Au8GaSb2 [C2/m, monoclinic] / r2SCAN / mean atomic volume: 21 Å³ per atom
MgZn6Ga8 [R-3, rhombohedral] / r2SCAN / mean atomic volume: 18 Å³ per atom